We ran MACE-MPA-0 (machine-learned potential) on ScAlN2 (space group No. 123) (+1.6% biaxial strain in the (110) plane, other dimensions held) (remark: without LO-TO splitting) and found that its top zone-centre optical mode is 517 cm^-1.